First-principles data

We ran VASP (PBE) on the NV⁻ center in 3C-SiC with C at a back site under (+0.2, −1.8, 0)% strain and found that its zero-field splitting D is 2090 MHz, its rhombic splitting E is 374 MHz, its contact coupling a of ¹³C at C1 is 43.3 MHz and its dipolar coupling b of ¹³C at C1 is 28.6 MHz.
We ran PBE spin-spin tensor on a negatively charged NV defect in diamond subjected to a strain ε = (+2%, +0.6%, 0%) and found that its zero-field splitting D is 2803 MHz.